{"formula": "CaHSBr(11-20) surface", "sg": "P6_3mc, No. 186", "case": "6.5 Å slab", "xc": "PBEsol", "surface energy σ [J/m²]": 0.4}